Computed values

| compound | method | remark | thermodynamic threshold energy at 0 K [eV] |
|---|---|---|---|
| gas-phase ion-pair formation e⁻ + BMeI → BI⁻ + CH3⁺ + e⁻ | r2SCAN-D4//ωB97X-D3(BJ) | not checked against measurements | 12.53 |